Calculated properties

When the Vac$_{\mathrm{Ga}}^{×}$ defect (site 5 of 7) in ordered In$_{0.125}$Ga$_{0.875}$P$_{0.25}$As$_{0.75}$ (space group P1) (calculated in a cell of 32 atoms) is calculated with r2SCAN, the average outward displacement of the defect's nearest neighbors is -0.047 angstrom and the maximum change in position of a host atom is 0.320 angstrom.
We ran r2SCAN on the Vac$_{\mathrm{Hg}}^{×}$ defect (site 2 of 2) in ordered Cd$_{0.25}$Hg$_{0.75}$Te (space group P$\bar{4}$m2) (calculated in a cell of 32 atoms) and found that its average outward displacement of the defect's nearest neighbors is -0.274 angstrom and its maximum change in position of a host atom is 0.277 angstrom.
When the Vac$_{\mathrm{Zr}}^{×}$ defect in intermetallic Zr$_{2}$PtPd$_{5}$ (space group Pbam) (calculated in a cell of 32 atoms) is calculated with r2SCAN, the average outward displacement of the defect's nearest neighbors is -0.014 angstrom and the maximum change in position of a host atom is 0.090 angstrom.
We ran r2SCAN+D3(BJ) on the Vac$_{\mathrm{Se}}^{×}$ defect (next to 3 Cu and 1 Hf) in Cu$_{2}$HfSe$_{3}$ (copper hafnium selenide) (space group P2$_{1}$/m) (calculated in a cell of 24 atoms) and found that its average outward displacement of the defect's nearest neighbors is -0.144 angstrom and its maximum change in position of a host atom is 0.290 angstrom.
When a neutral Mo-on-As antisite (site 1 of 2) in Rb2Mo3As3 (space group P-6m2) (32-atom cell) is calculated with r2SCAN, the average outward displacement of the defect's nearest neighbors is 0.096 angstrom and the maximum change in position of a host atom is 0.168 angstrom.
We ran r2SCAN on the Vac$_{\mathrm{Ge}}^{×}$ defect (site 2 of 4) in C1 Ge4 Si11 (space group Cm) (calculated in a cell of 32 atoms) and found that its average outward displacement of the defect's nearest neighbors is -0.402 angstrom and its maximum change in position of a host atom is 1.132 angstrom.
When the Cu$_{\mathrm{Ga}}^{×}$ defect in CuMnGaS$_{3}$ (copper manganese gallium sulfide) (space group P1) (calculated in a cell of 36 atoms) is calculated with PBEsol, the average outward displacement of the defect's nearest neighbors is -0.027 angstrom and the maximum change in position of a host atom is 0.087 angstrom.
When the Vac$_{\mathrm{Ga}}^{×}$ defect in Mg$_{2}$AuGaSe$_{4}$ (magnesium gold gallium selenide) (space group I$\bar{4}$2m) (calculated in a cell of 32 atoms) is calculated with r2SCAN, the average outward displacement of the defect's nearest neighbors is -0.123 angstrom and the maximum change in position of a host atom is 0.556 angstrom.
When the Vac$_{\mathrm{Si}}^{×}$ defect (next to 4 Si) in ordered Sn$_{0.5}$Ge$_{0.125}$Si$_{0.375}$ (space group R3m) (calculated in a cell of 32 atoms) is calculated with PBEsol, the average outward displacement of the defect's nearest neighbors is -0.454 angstrom and the maximum change in position of a host atom is 1.458 angstrom.
When the Vac$_{\mathrm{Sb}}^{×}$ defect (next to 2 Al, 2 Ga and 4 Sb) in ordered Ga$_{1.5}$Al$_{0.5}$NSb (space group P1) (calculated in a cell of 32 atoms) is calculated with r2SCAN, the average outward displacement of the defect's nearest neighbors is -0.150 angstrom and the maximum change in position of a host atom is 1.719 angstrom.
When the Vac$_{\mathrm{Al}}^{×}$ defect (site 2 of 2) in Zn$_{3}$Al$_{2}$Sn$_{3}$N$_{8}$ (zinc aluminum tin nitride) (space group P$\bar{4}$) (calculated in a cell of 32 atoms) is calculated with r2SCAN (remark: doubtful: the cell, or its vacuum, may be too small for this result), the average outward displacement of the defect's nearest neighbors is 1.031 angstrom and the maximum change in position of a host atom is 1.049 angstrom.
We ran r2SCAN on a neutral Ga-on-Pd antisite (site 2 of 3) in Ba2Pd4GaSb3 (space group P-4m2) (30-atom cell) and found that its average outward displacement of the defect's nearest neighbors is 0.043 angstrom and its maximum change in position of a host atom is 0.074 angstrom.